Computed values

| formula | space group | method | V_zz at the Pd nucleus [×10²¹ V/m²] | EFG asymmetry parameter η at the Pd site | magnitude of the Pd quadrupole coupling constant [MHz] | highest-frequency Pd NQR line [MHz] |
|---|---|---|---|---|---|---|
| Ti3PdIn4 | No. 123 | r2SCAN | 5.31 | 0.00 | 84.8 | 25.4 |